Task: estimate the rev-vdW-DF2//r2SCAN+rVV10 result for the reaction O-H* + SnBr4 → O-SnBr3* + HBr (first ligand exchange) on hydroxylated monoclinic HfO₂(1̄11) surface bearing 2.3 terminal OH and 2.3 bridging OH per nm² (cell area 1.31 nm²) (remark: r2SCAN+rVV10 missed its lab check on barriers; a lower path may exist).
Answer: activation barrier (from an intermediate) 1.03 eV, transition-state energy (relative to the separated reactants) -0.44 eV, reverse barrier (from an intermediate) 1.11 eV and overall barrier (largest rise from any state to a later one, desorption included) 1.35 eV

Task: estimate the r2SCAN meta-GGA result for an O atom (bonded to 3 Ga; 3.10 Å from the defect) at interstitial H (charge +1; as a hydroxyl; nearest metals Ga at 2.4 Å, Ga at 2.5 Å, Ga at 3.0 Å, Ga at 3.1 Å and Ga at 3.2 Å) in amorphous Ga2O3 (remark: such values missed their lab check; a learned potential made the glass).
Answer: quadrupole coupling C_Q of ¹⁷O 4.36 MHz and field-gradient asymmetry η 0.56

Q: What does r2SCAN+rVV10//rev-vdW-DF2 give for the reaction iPr-amd* → CH3CH(CH3)NCCH3* + CH3CH(CH3)N* on Al-terminated NiAl(100) (iPr-amd: N,N'-diisopropylacetamidinate) (remark: the same calculation in rev-vdW-DF2 missed its lab check)?
A: The activation barrier from the adsorbed reactant is 0.21 eV.

Task: estimate the binary-encounter-Bethe (BEB) theory on G0W0 levels//ωB97X-D3(BJ) result for gaseous TiEtCl3 (name: trichloro(ethyl)titanium) (remark: not checked against measurements).
Answer: total electron-impact ionization cross section at 100 eV 18.9 Å², total electron-impact ionization cross section at 200 eV 14.8 Å², total electron-impact ionization cross section at 500 eV 8.58 Å² and total electron-impact ionization cross section at 1000 eV 5.17 Å²

Q: What does r2SCAN meta-GGA give for the (100) surface plane of HfSi₂ in #63 (C49, c < a < b, 16.5 Å slab, 1×1 in-plane cell, relaxed, split within one atomic plane, 1 Hf plus 1 Si per cell outermost on one side and 1 Hf plus 3 Si on the other, side with 1 Hf plus 3 Si per cell outermost, Si lying 0.89 Å under the outermost atom) (remark: r2SCAN probably overstates the clean faces' magnetism)?
A: The outward displacement from the bulk site is 0.01 Å, the lateral displacement from the bulk site is 0.39 Å, the Bader charge is -0.61 e, the shortest Si-Si distance is 2.326 Å and the atomic magnetic moment is 0.00 μB.

Q: What does r2SCAN+rVV10 give for a gain peak (mostly the Mo-O stretch of O bonded to Mo) in the infrared difference spectrum (after less before, reacting groups only, field normal to the surface, 20 cm-1 line width) of the step MoO2Cl2 → MoO2Cl* + Cl* on bare rutile-type SnO₂(110) (1.3 nm² surface cell) (remark: not checked against measurements; the product may have lower forms)?
A: The infrared intensity gained (per cell, as that of one line of the same height) is 81 km/mol.

Q: What does ωB97M-V/SMD//B3LYP-D4 give for TS2 (Ge–Si bond cleavage, SiGe model cluster GeH(SiH₃)₂-SiH₃, aqueous HF + H₃O⁺ etchant) (3 further explicit waters, etchant at 1 mol/L, its parts already together, dissociative path; at this point: Ge-F forms)?
A: The Ge-Si Wiberg bond order (bond to the leaving group) is 0.12, the intrinsic atomic orbital charge on the central Ge is 0.42 e, the intrinsic atomic orbital charge on the leaving Si is 0.72 e and the Ge-F Wiberg bond order (forming bond) is 0.13.

Task: estimate the PBEsol on HSE06 geometries result for the F_O–Ti_Zr complex in monoclinic ZrO₂ (charge 0, spin 1/2, on the O site with 3 Zr at a mean 2.09 Å, about C1 symmetry, nucleus: Ti with 6 O at 2.03 to 2.27 Å and 1 F at 2.14 Å, part of the defect and with the most spin) (remark: transition-metal guests' couplings missed their lab check; much of the isotropic part may be the PAW potential's error; the orbital term is left out, and may be large).
Answer: isotropic ⁴⁷Ti hyperfine coupling a 33.7 MHz